DFT results

Task: estimate the HSE06+D3(BJ) result for Pt$_3$Te$_5$Se [R3].
Answer: mean atomic volume 22.4 Å³ per atom

Q: What does GGA-PBEsol give for LuCuSe$_2$ [Pnma]?
A: The lowest ω$_{opt}$(Γ) (< 0 if imaginary) is 33.03 1/cm, the orientation-averaged phonon thermal conductivity at 300 K is 1.412 W/mK and the Tr(κ$_L$)/3 at 300 K with zero isotopic mass variance is 1.414 W/mK.

Task: estimate the TASK result for Ti$_4$Mn [I4/m] (in the Ti$_4$Mo lattice).
Answer: D(E) averaged from about 0.2 eV below to about 0.2 eV above E$_F$ 1.269 states/eV per atom

Task: estimate the GGA-PBEsol result for Na$_2$CdSnTe$_4$ [I-4].
Answer: reciprocal of the direction-averaged inverse hole effective mass 0.381 mₑ, G$_H$ 4.38 GPa, Hill-averaged Young's modulus 12.18 GPa, C$_{11}$ 33.84 GPa and C$_{12}$ 20.13 GPa

Q: What does r²SCAN give for SrAlSnH [P3m1]?
A: The formation energy per atom is -0.55 eV/atom.

Q: What does r2SCAN+rVV10 give for MoSSe [Cm] (biaxially strained by +2.25% in the (100) plane, cell otherwise fixed)?
A: The theoretical min. direct gap is 1.233 eV.

Task: estimate the r²SCAN result for rocksalt indium monophosphide [Fm-3m] (uniaxial strain ∥ [111]: -2.25%).
Answer: lowest ω$_{opt}$(Γ) (< 0 if imaginary) 160.3 1/cm

Q: What does r²SCAN give for LaRhTe [F-43m]?
A: The theoretical min. direct gap is 1.170 eV.